DFT results

When In2GaAl2As5 (space group R3m) is calculated with r²SCAN, the orientationally averaged effective hole mass (harmonic average) is 0.168 m0.
When ordered Sn0.5Ge0.5Te (space group Cm, no. 8) is calculated with PBEsol (remark: doubtful: the gap is so narrow that the bands may be inverted), the orientationally averaged effective hole mass (harmonic average) is 0.044 m0.
We ran PBEsol on ZrGeO4 (space group Cmmm, no. 65) and found that its orientationally averaged effective hole mass (harmonic average) is 1.661 m0, its polycrystalline shear modulus in the Voigt-Reuss-Hill approximation is 107.5 GPa and its Hill Young's modulus E_H is 277.0 GPa.
When a sheet of InTe (space group P63/mmc) (3 layers) is calculated with r²SCAN+D3(BJ), the orientationally averaged effective hole mass (harmonic average) is 1.325 m0.
When hexagonal H2CdO2 is calculated with PBEsol+D3(BJ), the orientationally averaged effective hole mass (harmonic average) is 1.052 m0.
When InGaS2 (space group R3m) is calculated with LDA, the orientationally averaged effective hole mass (harmonic average) is 0.254 m0, the polycrystalline shear modulus in the Voigt-Reuss-Hill approximation is 20.76 GPa, the Hill Young's modulus E_H is 52.29 GPa, the c11 is 101.8 GPa and the c12 is 30.51 GPa.
When a two-dimensional crystal of ordered W0.5Mo0.5SeTe is calculated with r²SCAN, the orientationally averaged effective hole mass (harmonic average) is 0.607 m0.
When Ca6As3BrCl2 (space group P31m, no. 157) is calculated with PBEsol (remark: doubtful), the orientationally averaged effective hole mass (harmonic average) is 0.999 m0.
When a two-dimensional crystal of beta-GaS (2-layer slab) is calculated with PBE+D3 (remark: doubtful), the orientationally averaged effective hole mass (harmonic average) is 4.303 m0.
When Ga4Al2AsN3P2 (space group C2, no. 5) is calculated with PBE (remark: doubtful: the gap is so narrow that the bands may be inverted), the orientationally averaged effective hole mass (harmonic average) is 0.205 m0.
We ran PW91 on CaPbTi2O5S (space group Amm2) (remark: doubtful) and found that its orientationally averaged effective hole mass (harmonic average) is 1.186 m0.
When a sheet of Sn3SSe5 (space group Cm) (2 layers) is calculated with r²SCAN+D3(BJ), the orientationally averaged effective hole mass (harmonic average) is 0.360 m0.
When Y3GaO6 (space group R3) is calculated with PBE (remark: doubtful), the orientationally averaged effective hole mass (harmonic average) is 2.730 m0.
When Ca2HfGeO6 (space group Fm-3m) is calculated with PBEsol (remark: doubtful), the orientationally averaged effective hole mass (harmonic average) is 1.142 m0.
When Bi2Sb4Se6Te3 (space group C2/m, no. 12) is calculated with r²SCAN+D3(BJ), the orientationally averaged effective hole mass (harmonic average) is 0.123 m0.
When a two-dimensional crystal of BiSbS3 (space group C2/m, no. 12) (2-layer slab) is calculated with r²SCAN+D3(BJ), the orientationally averaged effective hole mass (harmonic average) is 2.365 m0.